Simulation summary

Crystal  Symmetry  Functional  Atomic volume [A^3/atom]
AlCa3As3  Pnma  r2SCAN+rVV10  24.3